Simulation summary

crystal & system & theory & remark & ⁷¹Ga quadrupolar coupling constant C_Q [MHz] & quadrupolar asymmetry \\
\hline
amorphous InGaZnO4 generated with a cooling rate of 3 K/ps & Ga atom (neighbours O at 1.76, 1.79 and 1.81 Å; nearest metal Zn at 3.10 Å; 2.25 Å from the defect) at an O vacancy (charge +2; the missing O was bonded to 1 In and 2 Ga; nearest metals Ga at 2.2 Å, In at 2.5 Å, Ga at 2.7 Å, Ga at 3.2 Å and In at 3.7 Å) & HSE06 on r²SCAN geometries & such values missed their lab check; a learned potential made the glass; includes a lasting rearrangement of the glass & 65.5 & 0.37 \\